{"compound": "one oxygen atom introduced into the amorphous W50Si20N30 structure", "system": "in one cell, at the highest saddle of the easiest endless path, with nearby atoms Si 1.67, W 2.08, W 2.09, W 2.58 Å away", "method": "DFT-r2SCAN", "remark": "a learned potential made the glass", "ωim of O in the fixed host, lowest of three modes [1/cm]": 143, "rigid-host ν_vib(O) for the middle of the three modes [1/cm]": 483, "oxygen vibrational wavenumber in the fixed host (highest of three modes) [1/cm]": 723}